formula	symmetry	system	functional	a-axis length [Å]	lattice constant b [Å]	c [Å]	⟨d_NN⟩ (dopant site, 4-fold coordination) [Å]	lattice volume change on a per-atom basis [%]
Ca2InZn7	C222	Cd atom occupying a Zn lattice site (site 3 of 5), sublattice concentration 1/21	r²SCAN	6.065	6.072	10.71	2.785	1.308